Calculated properties

GGA-PBEsol gives Ti2CF2 (P-3m1) (wavelength: 633, thickness: 10) a chroma in the L*a*b* color space of 15, a solar absorptance αs (flat surface) of 48 %, a T_vis (10 nm film) of 53 % and an energy width of the hyperbolic regime of 1.45 eV.

r2SCAN meta-GGA gives MoCrB₂ (I4̄m2) a chroma in the L*a*b* color space of 7, a L* of 79, an a* (redness/greenness) of 0.00, a b* color value (+ yellow, − blue) of 7, a lowest principal plasma energy of 2.14 eV and a solar absorptance αs (flat surface) of 39 %.

r²SCAN+rVV10 predicts that Rh3InPb2 (P-6m2) (wavelength: 633, thickness: 10) has a chroma in the L*a*b* color space of 8, a solar absorptance αs (flat surface) of 40 %, a T_vis (daylight, 10 nm thick film) of 23 %, an energy width of the hyperbolic regime of 0.42 eV and a ΔR between polarizations at 633 nm of 11 points.

GGA-PBEsol predicts that CaPdAs (I4₁md) (wavelength: 633, thickness: 10) has a chroma in the L*a*b* color space of 4, a solar absorptance αs (flat surface) of 50 %, a T_vis (daylight, 10 nm thick film) of 45 %, an energy width of the hyperbolic regime of 0.00 eV and a ΔR between polarizations at 633 nm of 34 points.

r2SCAN meta-GGA predicts that CaYPd4Au2 (P4/mmm) (wavelength: 633, thickness: 10) has a chroma in the L*a*b* color space of 4, a solar absorptance αs (flat surface) of 46 %, a T_vis (daylight, 10 nm thick film) of 23 %, an energy width of the hyperbolic regime of 0.00 eV and a ΔR between polarizations at 633 nm of 11 points.

GGA-PBE predicts that Ni2GaAl2 (P-3m1) (wavelength: 633, thickness: 10) has a chroma in the L*a*b* color space of 2, a solar absorptance αs (flat surface) of 45 %, a T_vis (10 nm film) of 28 % and an energy width of the hyperbolic regime of 0.00 eV.

GGA-PBE predicts that YMg3Au4 (Im-3m) (wavelength: 633, thickness: 10) has a chroma in the L*a*b* color space of 13, a solar absorptance αs (flat surface) of 20 %, a T_vis (daylight, 10 nm thick film) of 46 %, an energy width of the hyperbolic regime of 0.00 eV and a ΔR between polarizations at 633 nm of 0 points.

GGA-PBEsol gives Pd₂Cu₂Zn₃Sn (R3̄m) (wavelength: 800, thickness: 10) a chroma in the L*a*b* color space of 11, a solar absorptance αs (flat surface) of 27 %, a T_vis (daylight, 10 nm thick film) of 45 %, an energy width of the hyperbolic regime of 0.00 eV and a ΔR between polarizations at 800 nm of 5 points.